{"formula": "cubic V15Al", "sg": "Pm-3m", "case": "neutral missing vanadium atom (site 2 of 4), 32-atom simulation cell, V-rich chemical potentials", "xc": "PBEsol", "energy of formation [eV]": 2.33}